Compound	Space group	Case	measured	Theory	Remark	Result
zirconium(III) nitride	Fm-3m	using the NbN cell parameters	-	WC	-	near-Fermi-level density of states (DOS, window half-width ≈ 0.2 eV) 0.285 states/eV per atom
A-type gadolinium sesquioxide	-	uniaxial strain ε = -3% along [1-100]	-	PBEsol	-	magnetic moment 2.80 Bohr magnetons per atom
GeScSbTe4	-	isolated sheet	-	PBE+rVV10L	-	calculated Eg (direct) 0.735 eV
In2GaAl3N6	Cm	-3.6% biaxial strain in (001), no Poisson relaxation	-	PBE0@PBE	-	calculated E_gap 3.53 eV
Pb2NbHfO6	P4/mmm	-	-	SevenNet-l3i5 (machine-learned potential)	-	E_form -2.23 eV atom⁻¹
SnCdO2	Cmc21	-	-	rev-vdW-DF2	-	average volume per atom 15.3 Å³/atom
WCu2Al	Fm-3m	-	-	PBEsol	-	mean carrier speed at the Fermi energy 2.600 10⁵ m/s; spin polarization near the Fermi level 7.69 %
ordered In0.75Ga0.25N	P3m1	under biaxial strain of +1.5% in the (0001) plane	-	PBEsol	-	ε⊥ (normal to the (0001) plane) -1.050 %
Sr3HfTiO7	I4mm	uniaxial strain ε = -1.5% along [001]	-	PBEsol	-	average volume per atom 13.6 Å³/atom
4H-zinc monosulfide	-	-	-	PBEsol	-	lowest optical-branch frequency at the BZ center (negative for an imaginary mode) 56.82 1/cm
AsRuO3	R3m	under biaxial strain of -0.8% in the (0001) plane	-	PBE	-	near-Fermi-level density of states (DOS, window half-width ≈ 0.2 eV) 0.623 states/eV per atom
rocksalt strontium monotelluride	Fm-3m	uniaxial strain ε = -1.2% along [001]	-	PBE	-	average volume per atom 37.7 Å³/atom
GaMn	Pm-3m	-	-	PBEsol	not the ground state	maximum site-projected spin moment 2.787 μB
Mg3Sb	Pm-3m	-	-	LDA (VWN)	-	near-Fermi-level density of states (DOS, window half-width ≈ 0.2 eV) 0.391 states/eV per atom
Pb3S2Se	I4/mmm	uniaxial strain ε = +0.5% along [001]	-	r2SCAN	-	strain energy 0.272 meV/atom; σ (uniaxial, tension positive) 0.626 GPa
ordered In0.5Ga0.5N	P3m1	under biaxial strain of +1.5% in the (11-20) plane	-	AM05	-	average volume per atom 13.9 Å³/atom
ordered Hf0.75Ti0.25O2	P-4m2	-	-	PET-OMat-S (machine-learned potential)	-	average volume per atom 11.0 Å³/atom
ZrMoS4	P-6m2	-	-	PBEsol	doubtful	near-Fermi-level density of states (DOS, window half-width ≈ 0.2 eV) 0.160 states/eV per atom
NaHg2NiF7	Imma	-	-	PBE+U	-	average volume per atom 15.0 Å³/atom
Pb2HfZrO6	R3m	-	-	PBE	-	lowest optical-branch frequency at the BZ center (negative for an imaginary mode) -63.93 1/cm
Li8ZrO6	R-3	-	-	rSCAN	-	direction-averaged hole mass mh (harmonic mean) 1.358 m0
In4Ga2Sb3As3	P-4m2	+3% uniaxial strain along [110], other dimensions held	-	PBE	-	avg. NN distance rNN 2.698 angstrom; minimum first-shell coordination distance d_min of Sb 2.719 angstrom; maximum distance from Sb to its first-shell neighbors 2.853 angstrom
PdPb2	I4/mcm	uniaxial strain ε = -1.5% along [001]	unstrained PdPb2 (CuAl2 type, I4/mcm): a = 6.849, c = 5.833 Å (X-ray diffraction)	r2SCAN	-	lattice parameter along the a axis 6.972 angstrom; c lattice constant 5.818 angstrom; mass density 12.23 g/cm^3; avg. NN distance rNN 2.962 angstrom; minimum first-shell coordination distance d_min of Pb 2.989 angstrom; maximum distance from Pb to its first-shell neighbors 3.693 angstrom
NbSi3C2Ge2	P3m1	-	-	PBE	-	near-Fermi-level density of states (DOS, window half-width ≈ 0.2 eV) 0.278 states/eV per atom